First-principles data

Formula	System	Theory	Remark	Internuclear distance of the oxygen-gallium bond [angstrom]	r(O_surf–Si_ads) [angstrom]
a-InGaZnO4 with OH coverage of 6.9 nm⁻²	surface O atom (bonded to Ga, and to Si of the adsorbate; 0.4 Å above the adsorbate-free surface's top heavy atom) beside the adsorbed product of the step O-H* + Si2Cl6 → O-Si(SiCl3)Cl2* + HCl (SiCl3 = trichlorosilyl), coverage 0.86 × 10¹⁴ cm⁻²	r²SCAN+rVV10	one small patch, and a learned potential made the glass; the surface is metastable, as it has a lower form; the product may have lower forms	1.81	1.59